## HfO2(-111) (monoclinic, hydroxylated, 2.3 terminal OH nm⁻² + 2.3 bridging OH nm⁻²), surface Hf atom (bonded to 6 O, and to O of the adsorbate; 1.7 Å below the adsorbate-free surface's top heavy atom) beside adsorbed atomic O, coverage 0.76 per nm²
PBEsol ΔSCF on r2SCAN+rVV10 geometries results
remark: its lab check passed, but had no case like this; its calibration, in a metal, may not carry over; less sure for a transition metal in a compound
Hf 4f7/2 BE (vs. E_vac of the adsorbate-free surface, one-point calibration to experiment): 21.02 eV